RPBE ΔSCF on r2SCAN+rVV10 geometries gives a surface Co atom (bonded to 9 Co, and to Al of the adsorbate; level with the adsorbate-free surface's top heavy atom; one of 3 alike) beside reacted AlMe2Cl (split into CH3Al (on Co), CH3 (on Co) and Cl (on Co)) on bare Co(0001) (coverage 1.19 per nm²) (remark: its lab check passed, but had no case like this; its calibration, in a metal, may not carry over; other products may be lower; about the mean of a spin-split line) a binding energy of the Co 2p3/2 photoemission line (zero at the Fermi level, calibrated using one measured line) of 778.16 eV.